Simulation summary

According to HSE06, a sheet of GeSb2Se4 [R3m] (1 layer) (remark: doubtful) has an electron affinity χ of 5.51 eV.
At the LDA level, Pt [R-3m] (under +2.4% of biaxial strain in the (111) plane) shows a unit-cell edge length a of 2.825 Å and a length of lattice vector c of 6.574 Å.
According to rSCAN, the (100) surface of TaNbP2 [Imm2] (10.0 Å film) has a work function Φ of 4.77 eV.
According to PBE, a rhombohedral ordered InP<sub>0.6</sub>Sb<sub>0.4</sub>(11-20) slab [R3m] (film 8.7 angstroms in thickness) has an ionization potential (IP) of 4.88 eV.
At the PBE level, a cubic W(111) slab [Im-3m] (film 10.9 angstroms in thickness) shows an E<sub>surf</sub> of 3.49 J/m². In experiments on W (Im-3m), the mean surface energy is 2.9 J/m² (crystal-vapour).
At the MACE-MPA-0+D3(BJ) (machine-learned potential) level, cubic Hf<sub>3</sub>O<sub>8</sub>Si [P-43m] shows a mean atomic volume of 10.4 A^3/atom.
According to PET-OMat-S (machine-learned potential), rhombohedral CoNiSi<sub>3</sub>V [R3m] has a G<sub>Hill</sub> of 73.23 GPa, a modulus of elasticity (Hill average) of 188.6 GPa, an elastic stiffness constant C<sub>11</sub> of 242.3 GPa, an elastic stiffness constant C<sub>12</sub> of 89.22 GPa, an elastic stiffness constant C<sub>13</sub> of 100.8 GPa and an elastic stiffness constant C<sub>33</sub> of 269.1 GPa.
At the PBE level, an orthorhombic ordered Zr<sub>1.5</sub>Ti<sub>0.5</sub>N(010) slab [Amm2] (film 3.8 angstroms in thickness) shows a work function Φ of 3.52 eV.